compound  symmetry  system  observed  theory  result
YAgO2  P6_3/mmc  at 4 GPa  -  DFT-r2SCAN  static permittivity 9.5
Ga2S2Te  I41md  +1.5% biaxial strain in the (110) plane  -  DFT-PBEsol  energy relative to the unstrained cell 1.787 meV/atom; mean in-plane stress, positive in tension 0.740 GPa
EuFCl  P4/nmm  -  -  DFT-HSE06  calculated band gap 3.28 eV
ordered Ta1.5Nb0.5W  P4/mmm  -  -  DFT-PBEsol  density of states within about 0.2 eV of the Fermi level 0.930 states/eV per atom; shear modulus (Hill average) 65.08 GPa; Young's modulus (Hill average) 178.6 GPa; elastic constant C11 340.5 GPa; elastic constant C12 188.4 GPa; elastic constant C13 178.5 GPa
Ti3MoC4  R-3m  -  -  DFT-r2SCAN  volume 10.2 Å³/atom
LaLu2NO2  P-3m1  -  -  MACE-MPA-0 (machine-learned potential)  bulk modulus 149 GPa
spinel Ni2GeO4  -  -2% biaxial strain in the (001) plane  unstrained Ni2GeO4 (spinel, Fd-3m): ordered moment 2.2 μB (for Ni, neutron diffraction)  optB86b-vdW  largest spin moment on one atom 1.547 μB
chalcopyrite AgGaTe2  -  +3.6% shear strain between [100] and [001]  -  DFT-r2SCAN  energy relative to the unstrained cell 3.008 meV/atom; shear stress 0.872 GPa